Computed values

Compound	System	Method	Result
second transition state in the aqueous cleavage of the B-O bond of B(OH)2-OSi(OH)3 (a cluster model of borosilicate glass) by HF2⁻	4 further explicit waters, etchant at 1 mol/L, associative path; at this point: B-O breaks and H transfer	B3LYP-D4/C-PCM	B-O distance (bond to the leaving group) 1.994 Å; magnitude of the imaginary frequency 201 cm-1
transition state in the aqueous cleavage of the B-O bond of [BF3-OSiH3]⁻ (a cluster model of borosilicate glass) by water	3 further explicit waters, in pure water, direct path with no adduct; at this point: B-O forms and B-O breaks	B3LYP-D4/C-PCM	B-O distance (bond to the leaving group) 2.573 Å; magnitude of the imaginary frequency 244 cm-1; B-O distance (forming bond) 2.253 Å; angle between the forming bond and the bond to the leaving group 179 degrees
second transition state in the aqueous cleavage of the B-O bond of BF2-OSi(OH)3 (a cluster model of borosilicate glass) by H2F3⁻	3 further explicit waters, etchant at 1 mol/L, associative path; at this point: H transfer	B3LYP-D4/C-PCM	B-O distance (bond to the leaving group) 1.538 Å; magnitude of the imaginary frequency 46 cm-1